Q: What does PBEsol on HSE06 geometries give for Al-site As in corundum (aluminum oxide) (charge -1, spin 1/2, about C3 symmetry)?
A: The combined contribution of all aluminum atoms to the net spin magnetisation is 0.03 electrons, the combined contribution of all arsenic atoms to the net spin magnetisation is 0.61 electrons and the combined contribution of all oxygen atoms to the net spin magnetisation is 0.36 electrons.

Q: What does r2SCAN on HSE06 geometries give for a vacancy–O defect pair (V$_\text{Al}$–O$_\text{N}$) in aluminum nitride (charge +1, spin 3/2, about Cs symmetry) (remark: a state with opposed spins is lower; the ground state is unsure)?
A: The combined contribution of all aluminum atoms to the net spin magnetisation is 0.01 electrons, the combined contribution of all nitrogen atoms to the net spin magnetisation is 2.97 electrons and the combined contribution of all oxygen atoms to the net spin magnetisation is 0.02 electrons.